{"formula": "Al3PAs2", "sg": "Imm2", "case": "+2% uniaxial strain along [010]", "xc": "PET-OMAD-S (machine-learned potential)", "energy relative to the unstrained cell [meV/atom]": 2.679, "uniaxial stress, positive in tension [GPa]": 1.944}